Simulation summary

Crystal & System & Functional & Remark & B-H bond length (min) [Å] & Longest B–H bond [Å] & d_B-B [Å] & Height above the topmost non-hydrogen atom of the adsorbate-free surface [Å] \\
\hline
bare Co(0001) slab & B atom (in B2H5; bonded to 4 H and B) of the adsorbed product of the step B2H6 → H* + B2H5* (B2H6 dissociates at its B-H bond), adsorbate coverage of 1.19 per nm² & r²SCAN+rVV10 & the product may have lower forms & 1.19 & 1.32 & 1.77 & 3.3 \\